We ran r2SCAN+rVV10 on Pd7Co in Fm-3m and found that its atomic volume is 14 A^3/atom.

When ordered Cd<sub>0.75</sub>Zn<sub>0.25</sub>S<sub>0.75</sub>Se<sub>0.25</sub> in #156 is calculated with DFT (LDA), the atomic volume is 24 A^3/atom.